{"formula": "Ga3AlAs3Sb", "sg": "#6", "case": "neutral Al-site vacancy (VAl), supercell of 32 atoms", "xc": "DFT-PBEsol", "average outward displacement of the defect's nearest neighbors [angstrom]": -0.307, "maximum atomic displacement in the host lattice [angstrom]": 0.709}
{"formula": "wurtzite AlP", "sg": "#186", "case": "neutral P-site vacancy (VP), supercell of 36 atoms", "xc": "DFT-PBEsol", "average outward displacement of the defect's nearest neighbors [angstrom]": -0.214, "maximum atomic displacement in the host lattice [angstrom]": 0.316}
{"formula": "MgZn2O3", "sg": "#156", "case": "neutral Zn-site vacancy (VZn) (site 4 of 4), supercell of 36 atoms", "xc": "DFT-PBE", "average outward displacement of the defect's nearest neighbors [angstrom]": 0.278, "maximum atomic displacement in the host lattice [angstrom]": 0.317}
{"formula": "SiGe3S4Se4", "sg": "#1", "case": "neutral Ge-site vacancy (VGe) (site 1 of 3), supercell of 36 atoms", "xc": "DFT (LDA)", "average outward displacement of the defect's nearest neighbors [angstrom]": -0.550, "maximum atomic displacement in the host lattice [angstrom]": 1.627}
{"formula": "TiTaSi4", "sg": "#22", "case": "neutral Ti-on-Ta antisite defect (TiTa), supercell of 36 atoms", "xc": "DFT-PBEsol", "average outward displacement of the defect's nearest neighbors [angstrom]": -0.026, "maximum atomic displacement in the host lattice [angstrom]": 0.049}
{"formula": "TiMo7N8", "sg": "#156", "case": "neutral N-site vacancy (VN) (site 3 of 4), supercell of 32 atoms", "xc": "DFT-PBEsol", "average outward displacement of the defect's nearest neighbors [angstrom]": 0.025, "maximum atomic displacement in the host lattice [angstrom]": 0.088}
{"formula": "HfTiGe2Si2", "sg": "#22", "case": "neutral Si-site vacancy (VSi), supercell of 36 atoms", "xc": "DFT-r2SCAN", "average outward displacement of the defect's nearest neighbors [angstrom]": -0.010, "maximum atomic displacement in the host lattice [angstrom]": 0.087}
{"formula": "WMoAl10", "sg": "#149", "case": "neutral W-on-Al antisite defect (WAl) (site 4 of 5), supercell of 36 atoms", "xc": "DFT-PBE", "average outward displacement of the defect's nearest neighbors [angstrom]": 0.004, "maximum atomic displacement in the host lattice [angstrom]": 0.046}